Formula & System & Functional & Remark & Quadrupole coupling C_Q of ¹⁷O [MHz] \\
\hline
amorphous InGaZnO4 & O atom (bonded to 2 In and 2 Ga at 2.06 to 2.42 Å), pristine, quenched model 1 & r2SCAN with semicore states & such values missed their lab check; a learned potential made the glass & 3.49 \\